compound; space group; method; net magnetic moment μ [μ_B/atom]
Mg3CoF8; C2/m; LDA; 0.25